CaMn₂Ge₂ [I4/mmm] was studied in r2SCAN meta-GGA, where its enthalpy of formation equals -0.52 eV per atom.

PrCo₂In [Pmma] was studied in r2SCAN meta-GGA, where its enthalpy of formation equals -0.23 eV per atom.